Computed values

compound; system; functional; remark; sum of the lowest formation energy and the long-range migration barrier, charge +1 [eV]
hydrogen interstitial defect in a-Sn-Zn-O, Sn/Zn = 1/2; 154-atom model no. 6, E_F = E_CBM, chemical potential from ½H₂; HSE06 (relaxed in HSE06); "a learned potential made the glass; the activation energy is too high, to judge by measurements on In-Ga-Zn oxides; the highest saddle's energy is only estimated"; 0.39
hydrogen interstitial defect in amorphous In-Sn-Zn oxide of metal composition In:Sn:Zn = 3:1:2; 145-atom model no. 3, E_F = E_CBM, chemical potential from ½H₂; HSE06 (relaxed in HSE06); "a learned potential made the glass; the activation energy is too high, to judge by measurements on In-Ga-Zn oxides"; -0.13
hydrogen interstitial defect in amorphous In-Ga-Zn oxide of metal composition In:Ga:Zn = 2:2:1; 168-atom model no. 2, E_F = E_CBM, chemical potential from ½H₂; HSE06 (relaxed in HSE06); "a learned potential made the glass; the activation energy is too high, to judge by measurements"; 0.20
hydrogen interstitial defect in amorphous In-Ga-Mg oxide of metal composition In:Ga:Mg = 1:1:1; 154-atom model no. 4, E_F = E_CBM, chemical potential from ½H₂; HISS; "a learned potential made the glass; the activation energy is too high, to judge by measurements on In-Ga-Zn oxides"; 0.90
hydrogen interstitial defect in amorphous In-Sn-Zn oxide of metal composition In:Sn:Zn = 1:1:1; 150-atom model no. 1, E_F = E_CBM, chemical potential from ½H₂; HISS; "a learned potential made the glass; the activation energy is too high, to judge by measurements on In-Ga-Zn oxides"; 0.42
hydrogen interstitial defect in a-In-W-O, In/W = 14/1; 156-atom model no. 1, E_F = E_CBM, chemical potential from ½H₂; HSE06; "a learned potential made the glass; the activation energy is too high, to judge by measurements on In-Ga-Zn oxides"; -0.10
hydrogen interstitial defect in a-In-Ga-O, In/Ga = 3/1; 180-atom model no. 6, E_F = E_CBM, chemical potential from ½H₂; HISS; "a learned potential made the glass; the activation energy is too high, to judge by measurements"; 0.38
hydrogen interstitial defect in amorphous In-Ga-Zn oxide of metal composition In:Ga:Zn = 2:1:1; 171-atom model no. 7, E_F = E_CBM, chemical potential from ½H₂; HISS; "a learned potential made the glass; the activation energy is too high, to judge by measurements"; 0.33
hydrogen interstitial defect in a-Ga-Zn-O, Ga/Zn = 2/1; 168-atom model no. 7, E_F = E_CBM, chemical potential from ½H₂; HSE06; "a learned potential made the glass; the activation energy is too high, to judge by measurements"; 0.69
interstitial H in amorphous In-Zn oxide (In:Zn = 1:2); 156-atom sample no. 7, Fermi level at the conduction band minimum, against ½H2; DD-PBE0; "a learned potential made the glass; the activation energy is too high, to judge by measurements; corrected for the glass's own relaxation"; 0.05
hydrogen interstitial defect in a-Ga-Zn-O, Ga/Zn = 1/1; 162-atom model no. 7, E_F = E_CBM, chemical potential from ½H₂; HISS; "a learned potential made the glass; the activation energy is too high, to judge by measurements"; 1.22
hydrogen interstitial defect in a-In-Zn-O, In/Zn = 2/1; 168-atom model no. 7, E_F = E_CBM, chemical potential from ½H₂; HSE06; "a learned potential made the glass; the activation energy is too high, to judge by measurements"; -0.14
interstitial H in amorphous In-Ga oxide (In:Ga = 1:1); 180-atom sample no. 7, Fermi level at the conduction band minimum, against ½H2; r²SCAN; "a learned potential made the glass; the activation energy is too high, to judge by measurements"; 0.06
interstitial H in amorphous In-Ga oxide (In:Ga = 2:1); 180-atom sample no. 5, Fermi level at the conduction band minimum, against ½H2; HSE06; "a learned potential made the glass; the activation energy is too high, to judge by measurements"; -0.03
hydrogen interstitial defect in a-In-Si-O, In/Si = 14/1; averaged over samples, E_F at the CBM, relative to ½H₂; DD-PBE0; "a learned potential made the glass; the activation energy is too high, to judge by measurements on In-Ga-Zn oxides"; 0.06